Crystal; Symmetry; Case; Method; Remark; Result
Al2SiTe; I-42d; +0.75% shear strain between [001] and [100]; DFT-PBEsol; -; calculated bandgap 0.92 eV
Cd3LiCsO4; No. 8; -; DFT-PBEsol; -; calculated E_g^dir 0.972 eV
Ga5PSb4; No. 160; -; optB86b-vdW; -; calculated bandgap 0.00 eV
PtMo5; No. 65; in the V5Pt lattice; r2SCAN+SOC; -; calculated bandgap 0.00 eV
Zn2PbBeS4; No. 121; in the BeHgZn2S4 lattice; DFT-HSE06; -; calculated bandgap 1.26 eV
NiWTi2; No. 225; -; DFT-HSE06; -; V/N 14.5 Å^3/atom
Sc2Ba2O5; No. 123; in the Ba2In2O5 lattice; DFT-HSE06; -; calculated E_g^dir 2.914 eV
ZnAlZr; No. 107; -; DFT-HSE06; -; minimum optical phonon frequency ω_min at the Γ point (imaginary modes negative) 146.3 cm⁻¹
AlNiCo2; No. 123; pressure: 12 GPa; DFT-HSE06; -; "average DOS within approximately ±0.2 eV of the Fermi level 0.205 states/eV per atom; spin polarization near the Fermi level -8.44 %; largest local spin magnetic moment μ_spin 1.829 Bohr magnetons"
Zn2C3; No. 12; -; DFT-HSE06; -; calculated bandgap 1.41 eV
SnCaF6; No. 225; -; MS1; -; heat of formation -3.07 eV atom⁻¹
VHfB4; No. 51; superlattice with a 2 + 2 repeat; DFT-PBEsol; -; "average DOS within approximately ±0.4 eV of the Fermi level 0.356 states/eV per atom; arithmetic mean of the Voigt and Reuss shear moduli 228.3 GPa; VRH-averaged elastic modulus E 534.9 GPa; VRH Poisson's ratio 0.171; longitudinal wave speed c_L in a polycrystal 8.182 km s⁻¹; aggregate shear-wave velocity V_S 5.153 km s⁻¹"
Cd2Al2Se5; P-3m1; -; PBEsol+D3(BJ); -; "elastic stiffness coefficient c13 28.99 GPa; elastic stiffness coefficient c33 72.67 GPa; elastic stiffness coefficient c44 15.47 GPa; VRH Poisson's ratio 0.326"
Rb6OTe2; No. 164; in the Cs6OTe2 lattice; vdW-DF3-opt2; -; calculated E_g^dir 1.088 eV
Au2Ca5O8; No. 139; -; DFT-PBEsol; without LO-TO splitting; highest optical phonon frequency at Γ 624 cm⁻¹
ZrCu2Te3; No. 12; pressure: 8 GPa; DFT-PBEsol; -; minimum optical phonon frequency ω_min at the Γ point (imaginary modes negative) 40.92 cm⁻¹
NiMnTiHf; No. 99; in the HfTiMnRh lattice; DFT-HSE06; -; "average DOS within approximately ±0.2 eV of the Fermi level 0.527 states/eV per atom; average v_F 4.023 10⁵ m/s"
La3Y2LuSb3As3; Cm; -; DFT-r2SCAN; -; "density 6.391 g/cc; average distance from each atom to its closest neighbor 3.013 angstrom; lattice parameter a 7.551 angstrom; b-axis lattice constant 13.08 angstrom; c 7.583 angstrom; interaxial angle β in the conventional cell 109.4 degrees"
chalcopyrite InAgSe2; No. 122; -; DFT (LDA); -; minimum optical phonon frequency ω_min at the Γ point (imaginary modes negative) 19.00 cm⁻¹
Ca2SrNSb; No. 123; -; GAM; -; V/N 25.9 Å^3/atom
Sn2GePb5; No. 35; -; HSE03; -; V/N 37.7 Å^3/atom
AlIn4Ir4B; No. 12; -; DFT (LDA); -; calculated bandgap 0.00 eV
In2Te; No. 63; +2% (100) biaxial strain; DFT-r2SCAN; -; V/N 31.6 Å^3/atom
gamma-MoC; No. 187; +2% (0001) biaxial strain; HSE03; -; "average DOS within approximately ±0.2 eV of the Fermi level 0.181 states/eV per atom; average v_F 6.030 10⁵ m/s; strain energy per atom 21.41 meV per atom; average in-plane stress (tensile positive) 16.01 GPa"